Calculated properties

When the (100) surface plane of orthorhombic MnPBr [Pca2₁] (5.8 Å thick) is calculated with PET-OMat-S (machine-learned potential) (remark: not the ground state), the specific surface energy is 0.15 J/m2.

We ran PET-OMat-S (machine-learned potential) on the (101) surface of CoNiSi4 [P4/mmm] (12.3 Å film) and found that its specific surface energy is 1.31 J/m2.

We ran GGA-PBE on the (010) surface plane of monoclinic In₂ScAlN₄ [Cm] (3.4 Å thick) and found that its specific surface energy is 1.15 J/m2.

We ran optB88-vdW on the (100) surface of GeSc2Se2Te2 [Imm2] (8.5 Å film) and found that its specific surface energy is 0.39 J/m2.

We ran r²SCAN on the (100) surface plane of monoclinic Nb₂S₅ [C2] (11.7 Å thick) and found that its specific surface energy is 0.23 J/m2.

We ran r²SCAN on the (001) surface plane of rutile-type CaBr₂ [P4₂/mnm] (6.6 Å thick) and found that its specific surface energy is 0.40 J/m2.

When the (101̄0) surface plane of wurtzite MgTe (4.0 Å thick) is calculated with LDA (remark: doubtful: it includes the strain energy of another functional's geometry), the specific surface energy is 0.34 J/m2.

When the (112̄0) surface plane of trigonal Mg₂SSe [P3m1] (10.3 Å thick) is calculated with GGA-PBEsol (remark: doubtful: it includes the strain energy of another functional's geometry), the specific surface energy is 0.59 J/m2.

When the (010) surface of marcasite FeTe2 [Pnnm] (9.2 Å film) is calculated with PET-MAD-S 1.6 (machine-learned potential), the specific surface energy is 0.83 J/m2.

We ran EAM (force field) on the (11-20) surface of PdAu [P-6m2] (7.0 Å film) and found that its specific surface energy is 1.42 J/m2.

When the (112̄0) surface plane of trigonal CdHgS₂ [P3m1] (8.3 Å thick) is calculated with GGA-PBEsol, the specific surface energy is 0.30 J/m2.

When the (010) surface of Si2N2O [Cmc21] (8.3 Å film) is calculated with GGA-PBEsol (remark: doubtful: it includes the strain energy of another functional's geometry), the specific surface energy is 2.29 J/m2.